Calculations on Hf2GaTe [Cmcm] with r²SCAN+rVV10 yield a mean atoms-in-molecules (AIM) charge on Hf of 1.17 e, a mean atoms-in-molecules (AIM) charge on Ga of -1.20 e and a mean atoms-in-molecules (AIM) charge on Te of -1.14 e.
Calculations on As1 Ca4 P2 [I-42d] with r²SCAN yield a mean atoms-in-molecules (AIM) charge on Ca of 1.40 e, a mean atoms-in-molecules (AIM) charge on As of -1.82 e and a mean atoms-in-molecules (AIM) charge on P of -1.90 e.
Calculations on CaAu6Sn2 [P4/mmm] with r²SCAN yield a mean atoms-in-molecules (AIM) charge on Ca of 1.50 e, a mean atoms-in-molecules (AIM) charge on Au of -0.35 e and a mean atoms-in-molecules (AIM) charge on Sn of 0.29 e.
Calculations on Dion–Jacobson layered perovskite CsLaTa₂O₇ with r²SCAN yield a mean atoms-in-molecules (AIM) charge on Cs of 0.90 e, a mean atoms-in-molecules (AIM) charge on La of 2.20 e, a mean atoms-in-molecules (AIM) charge on Ta of 2.97 e and a mean atoms-in-molecules (AIM) charge on O of -1.29 e.
With r²SCAN, we obtain for Ir3 O8 Ru1 [Immm] a mean atoms-in-molecules (AIM) charge on Ru of 1.83 e, a mean atoms-in-molecules (AIM) charge on Ir of 1.87 e and a mean atoms-in-molecules (AIM) charge on O of -0.93 e.
Calculations on Cu8 Fe1 O22 Sr6 Y3 [P2/m] with r²SCAN+U yield a mean atoms-in-molecules (AIM) charge on Sr of 1.62 e, a mean atoms-in-molecules (AIM) charge on Y of 2.24 e, a mean atoms-in-molecules (AIM) charge on Cu of 1.15 e, a mean atoms-in-molecules (AIM) charge on Fe of 1.94 e and a mean atoms-in-molecules (AIM) charge on O of -1.26 e.
With r²SCAN, we obtain for In2 Pd1 Rh3 Y2 [P3m1] a mean atoms-in-molecules (AIM) charge on Y of 1.73 e, a mean atoms-in-molecules (AIM) charge on Rh of -1.06 e, a mean atoms-in-molecules (AIM) charge on Pd of -0.93 e and a mean atoms-in-molecules (AIM) charge on In of 0.33 e.
With r²SCAN, we obtain for CaZn3F8 [Cm] a mean atoms-in-molecules (AIM) charge on Ca of 1.71 e, a mean atoms-in-molecules (AIM) charge on Zn of 1.52 e and a mean atoms-in-molecules (AIM) charge on F of -0.79 e.